Simulation summary

Q: What does WC give for In5GaAl2As6Sb2 [Pm] (remark: doubtful: it includes the strain energy of another functional's geometry)?
A: The formation energy is -0.19 eV/atom.

Q: What does PBE+D3(BJ) give for titanium vanadium tin selenide (Ti₂VSnSe₈) [#164]?
A: The density of states within about 0.4 eV of the Fermi level is 0.420 states/eV per atom, the spin polarisation near the Fermi level is 33.31 % and the largest spin moment on one atom is 1.231 μB.

Task: estimate the DFT-PBE result for ScAl3B2N6 [P3m1] (at 4 GPa).
Answer: lattice constant a 2.997 Å, lattice constant c 14.75 Å, density 3.351 g/cm³, mean distance to the nearest neighbour 1.742 Å, shortest distance from Al to its first shell of neighbours 1.845 Å and longest distance from Al to its first shell of neighbours 1.902 Å

Task: estimate the DFT (LDA) result for a sheet of KI.
Answer: ionization potential 5.79 eV